| Formula | Space group | System | Theory | Remark | Result |
|---|---|---|---|---|---|
| RuSi2 | I4/mcm | - | PBEsol+DMFT | - | max. long-lived d moment (PM state) 0.047 μB; maximum instantaneous local moment of a d shell 1.420 μB; mass enhancement m*/m 1.064 |
| GeSiY2Zr2 | P4mm, no. 99 | - | PBEsol | - | N(E) within ~0.2 eV of EF 0.906 states/eV per atom; modulus of rigidity (Hill average) 46.46 GPa; E_VRH 118.8 GPa; elastic stiffness c11 132.2 GPa; elastic stiffness c12 76.28 GPa; elastic stiffness c13 50.73 GPa |
| Li2PRbSe4 | I-42m, no. 121 | - | PBEsol | - | elastic stiffness c33 32.24 GPa; elastic stiffness c44 10.36 GPa; maximum phonon frequency at Γ (simulation cell) 418.4 cm^-1; Poisson's ratio (Voigt–Reuss–Hill average) 0.293; vL (polycrystal) 3.398 km/s; shear sound speed (polycrystalline) 1.840 km/s |
| Cd2S2Te3Zn3 | R3m, no. 160 | at p = 1 GPa | DD-r2SCANH | - | calculated bandgap energy 1.24 eV |
| F | P21/c, no. 14 | - | r2SCAN+D3(BJ) | doubtful: it relaxed to a cell whose proportions differ from the given one's by over 8%; without LO-TO splitting | highest phonon wavenumber at q = 0 (without LO–TO splitting) 1015 cm^-1 |
| Fe2P-type GePt2 | P-62m, no. 189 | - | PBEsol | - | enthalpy of formation -0.38 eV atom⁻¹ |
| TiCoCuSn | F-43m | - | PET-OMat-S (machine-learned potential) | - | modulus of rigidity (Hill average) 35.96 GPa; E_VRH 99.77 GPa; elastic stiffness c11 170.6 GPa; elastic stiffness c12 135.7 GPa; elastic stiffness c44 58.09 GPa; Poisson's ratio (Voigt–Reuss–Hill average) 0.387 |
| MnGeAl | P4/nmm | on the lattice of MnCoAl | MACE-MPA-0 (machine-learned potential) | - | lowest optical phonon frequency at Γ (imaginary shown as negative) 131.1 cm^-1 |